First-principles data

According to r2SCAN, triclinic Hf5Sc2O13 [#1] has an energy of formation of -3.77 eV per atom.
At the r2SCAN level, hexagonal Bi2Ni2Sb [#194] shows an energy of formation of -0.09 eV per atom.
According to PBE, triclinic Hf3Lu2O9 [#1] has a net moment of 0.00 μB per atom.
At the PBE level, LuCo3Si2 [P6/mmm] shows an energy of formation of -0.70 eV per atom.
According to r2SCAN, rhombohedral OsRuLi2O6 [#146] has a largest atomic moment of 1.15 μB, a magnetisation of 0.00 T and a size of the spin polarisation at Fermi level of 91 %.
According to r2SCAN+rVV10, cubic TiCu3LiS4 [#215] has a volume of 17.9 Å³ per atom.
According to r2SCAN+U, tetragonal TaTiCrO6 [#102] has a bulk modulus of 235 GPa.
At the PBE level, orthorhombic Ga2Pd3 [#62] shows a bulk modulus of 116 GPa.
At the r2SCAN+U level, monoclinic NiNaF4 [#5] shows a net moment of 0.00 μB per atom.
At the r2SCAN+rVV10 level, tetragonal Zn4RbSiSb2 [#123] shows a net moment of 0.00 μB per atom.
At the HSE06 level, hexagonal KGeP [#186] shows a calculated band gap of 1.37 eV.
According to the learned potential PET-MAD, at its own relaxed structure and not DFT's, tetragonal Be2Pd2CaC [#139] has a volume, as a learned potential alone relaxes it of 14.40 Å³ per atom, a formation energy, as a learned potential alone relaxes it of -0.238 eV per atom and an energy above rivals, as a learned potential alone relaxes it of 261 meV per atom.
According to r2SCAN, rhombohedral CdAs2Te4 [#166] has a net moment of 0.00 μB per atom.
At the r2SCAN+rVV10 level, TlGa4P5 [I-4] shows a volume of 21.3 Å³ per atom.
According to r2SCAN, on the structure from r2SCAN+rVV10, triclinic Pt3BrCl5 [#1] has an electronic permittivity in r2SCAN of 5.49.
At the r2SCAN level, monoclinic AuFe2F3 [#5] shows a volume of 18.4 Å³ per atom.